Computed values

amorphous In-Ga-Zn oxide (In:Ga:Zn = 3:1:1), O atom (neighbours Ga at 1.82 Å (which has 5 O), In at 2.04 Å (5 O), In at 2.12 Å (6 O); 2.85 Å from the defect) at interstitial H (charge -1; as H on metal; nearest metals In at 2.0 Å, In at 2.0 Å, In at 2.8 Å, In at 2.9 Å and In at 3.0 Å) / HSE06 on r2SCAN geometries (remark: such values missed their lab check; a learned potential made the glass; usually not the lowest form at this charge; includes a lasting rearrangement of the glass; the sign means little, as η is near 1) / quadrupole coupling C_Q of ¹⁷O 4.82 MHz / field-gradient asymmetry η 0.89
amorphous In-Ga-Zn oxide (In:Ga:Zn = 1:1:2), O atom (bonded to 1 In, 1 Ga and 1 Zn; 2.97 Å from the defect) at an O vacancy holding one H (charge +1; as H on metal; the missing O was bonded to 1 In, 1 Ga and 2 Zn; nearest metals Zn at 1.9 Å, Zn at 1.9 Å, In at 2.3 Å, Ga at 2.9 Å and Ga at 3.6 Å) / LAK on r2SCAN geometries (remark: such values missed their lab check; a learned potential made the glass) / quadrupole coupling C_Q of ¹⁷O 3.72 MHz
am-InGaZnO4, O atom (bonded to 2 In and 2 Ga; 2.86 Å from the defect) (the lower in coupling of 2 such) at an O vacancy holding one H (charge -1; as H on metal; the missing O was bonded to 3 In and 1 Zn; nearest metals Zn at 1.5 Å, Zn at 1.7 Å, Zn at 1.8 Å, Zn at 2.4 Å and Zn at 3.2 Å) / r2SCAN (remark: such values missed their lab check; a learned potential made the glass; metals trap two of the electrons, and in HSE06 such forms are almost never as stable as charge +1; includes a lasting rearrangement of the glass) / quadrupole coupling C_Q of ¹⁷O -3.08 MHz / field-gradient asymmetry η 0.84
amorphous In-Ga-Zn-O (In:Ga:Zn = 1:2:1), O atom (bonded to 2 In and 1 Ga; 3.17 Å from the defect) at an O vacancy (charge 0; the missing O was bonded to 1 In, 2 Ga and 1 Zn; nearest metals Ga at 1.6 Å, In at 1.7 Å, Ga at 2.5 Å, Zn at 2.6 Å and In at 3.8 Å) / HSE06 on r2SCAN geometries (remark: such values missed their lab check; a learned potential made the glass) / quadrupole coupling C_Q of ¹⁷O 3.53 MHz
amorphous In-Ga-Zn oxide (In:Ga:Zn = 1:4:1), O atom (bonded to 1 In and 2 Ga; 2.86 Å from the defect) at interstitial H (charge -1; as H on metal; nearest metals Zn at 1.6 Å, Ga at 1.8 Å, Ga at 2.7 Å, Ga at 3.4 Å and Ga at 3.4 Å) / LAK on r2SCAN geometries (remark: such values missed their lab check; a learned potential made the glass; usually not the lowest form at this charge) / quadrupole coupling C_Q of ¹⁷O 5.24 MHz
amorphous In-Ga-Zn-O (In:Ga:Zn = 3:1:2), O atom (bonded to 1 Ga and 3 Zn; 2.72 Å from the defect) at interstitial H (charge -1; as H on metal; nearest metals In at 1.7 Å, Zn at 2.4 Å, Zn at 2.4 Å, Zn at 2.5 Å and In at 2.8 Å) / HSE06 on r2SCAN geometries (remark: such values missed their lab check; a learned potential made the glass; usually not the lowest form at this charge) / quadrupole coupling C_Q of ¹⁷O -1.93 MHz
amorphous In-Zn oxide (In:Zn = 1:3), O atom (neighbours Zn at 1.97 Å (which has 3 O), In at 2.10 Å (5 O), In at 2.21 Å (6 O), Zn at 2.23 Å (4 O); 2.64 Å from the defect) at an O vacancy holding one H (charge +1; as H on metal; the missing O was bonded to 4 Zn; nearest metals Zn at 1.7 Å, Zn at 2.0 Å, Zn at 2.4 Å, Zn at 2.6 Å and Zn at 3.4 Å) / LAK on r2SCAN geometries (remark: such values missed their lab check; a learned potential made the glass; includes a lasting rearrangement of the glass) / quadrupole coupling C_Q of ¹⁷O 3.88 MHz / field-gradient asymmetry η 0.82
amorphous In-Ga-Zn-O (In:Ga:Zn = 2:1:1), O atom (bonded to 2 Ga and 1 Zn; 3.78 Å from the defect) at interstitial H (charge -1; as a hydroxyl; nearest metals Zn at 2.4 Å, Zn at 2.5 Å, In at 2.6 Å, In at 2.8 Å and In at 3.0 Å) / HSE06 on r2SCAN geometries (remark: such values missed their lab check; a learned potential made the glass; metals trap two of the electrons, and in HSE06 such forms are almost never as stable as charge +1) / quadrupole coupling C_Q of ¹⁷O 4.07 MHz
am-Ga2O3, O atom (neighbours Ga at 1.81 Å (which has 4 O), Ga at 1.81 Å (4 O); 2.89 Å from the defect) at an O vacancy (charge 0; the missing O was bonded to 3 Ga; nearest metals Ga at 1.4 Å, Ga at 1.5 Å, Ga at 2.3 Å, Ga at 3.2 Å and Ga at 3.6 Å) / LAK on r2SCAN geometries (remark: such values missed their lab check; a learned potential made the glass) / quadrupole coupling C_Q of ¹⁷O 4.86 MHz / field-gradient asymmetry η 0.78
amorphous In-Ga-Zn-O (In:Ga:Zn = 1:3:2), O atom (neighbours Ga at 1.87 Å (which has 5 O), Ga at 1.90 Å (4 O), Zn at 1.98 Å (4 O); 3.96 Å from the defect) at an O vacancy (charge +2; the missing O was bonded to 1 In, 1 Ga and 1 Zn; nearest metals In at 2.2 Å, Ga at 2.5 Å, Zn at 2.7 Å, Zn at 3.0 Å and Ga at 3.8 Å) / LAK on r2SCAN geometries (remark: such values missed their lab check; a learned potential made the glass; includes a lasting rearrangement of the glass) / quadrupole coupling C_Q of ¹⁷O 4.64 MHz / field-gradient asymmetry η 0.28
amorphous In-Ga-Zn-O (In:Ga:Zn = 2:1:2), O atom (neighbours Ga at 1.85 Å (which has 4 O), Zn at 1.93 Å (4 O), Zn at 2.05 Å (4 O), Zn at 2.12 Å (4 O); 3.62 Å from the defect) at an O vacancy holding one H (charge +1; as H on metal; the missing O was bonded to 1 In, 1 Ga and 1 Zn; nearest metals Ga at 1.6 Å, Zn at 2.0 Å, In at 2.4 Å, Zn at 3.5 Å and Zn at 3.7 Å) / LAK on r2SCAN geometries (remark: such values missed their lab check; a learned potential made the glass) / quadrupole coupling C_Q of ¹⁷O -3.06 MHz / field-gradient asymmetry η 0.10
amorphous indium-gallium oxide (1:1 In:Ga), O atom (bonded to 1 In and 2 Ga; 2.82 Å from the defect) at an O vacancy (charge +2; the missing O was bonded to 2 In and 1 Ga; nearest metals Ga at 2.5 Å, In at 2.5 Å, In at 2.6 Å, Ga at 2.7 Å and In at 3.4 Å) / LAK on r2SCAN geometries (remark: such values missed their lab check; a learned potential made the glass) / quadrupole coupling C_Q of ¹⁷O 5.51 MHz